DFT-LDA run on AlGaSe3 (space group Cmc2_1) finished: direction-averaged hole mass m_h (harmonic mean) = 1.413 m0
r2SCAN+D4 run on Na3Sr3Sb2Bi (space group P-62m) finished: direction-averaged hole mass m_h (harmonic mean) = 0.308 m0
GGA-PBEsol run on Cd2Hg2Mg3Zn3Se10 (space group Pm) finished: direction-averaged hole mass m_h (harmonic mean) = 0.168 m0, optical transition energy (median) = 4.747 eV, enthalpy of mixing ΔH_mix from the R3m end members CdHgZn3Se5 and CdHgMg3Se5 = 4.856 meV per atom
TASK run on ZrMgLi2S4 (space group P2/m) finished: direction-averaged hole mass m_h (harmonic mean) = 0.744 m0